First-principles data

Ca$_{4}$Bi$_{2}$O in #139 was studied in PBEsol, where its average volume per atom equals 26 Å3/atom.